[r²SCAN+SOC] (101) Mg5Pt3 surface in I4/mcm, 7.0 Å film: electron work function = 3.66 eV
[PBEsol] AgGaLaSc, (110) thin film, about 13 Å thick, with Sn for the outermost Ga: electron work function = 3.27 eV
[PBEsol] (010) Pd5Se surface in C2/m, 4.3 Å film: electron work function = 4.99 eV
[HSE06] (110) AlCo5Ga4 surface in P4/mmm, 8.0 Å film: electron work function = 4.78 eV
[vdW-DF3-opt1] (001) MnP-type RhSb surface, 6.3 Å film (remark: doubtful): electron work function = 4.72 eV
[LDA] TiPdCuIn in F-43m, (110) surface, 8.9 Å film: electron work function = 4.34 eV
[HSE06] Mg2NbIr in F-43m, (110) surface, 9.0 Å film: electron work function = 4.11 eV
[PBEsol] (001) PtSbTe surface in P2_13, 13.1 Å film: electron work function = 4.56 eV
[r²SCAN+SOC] (100) Ce2PbPd2 surface in P4/mbm, 7.8 Å film: electron work function = 2.79 eV
[r²SCAN+D3(BJ)-ATM] (101) CuIrRu surface in P4/nmm, 10.4 Å film: electron work function = 4.69 eV
[HSE12] (001) PdTa2 surface in Fmmm, 12.8 Å film: electron work function = 4.57 eV
[r2SCAN] (0001) Ir2RhSc4 surface in R-3m, 21.9 Å film: electron work function = 2.83 eV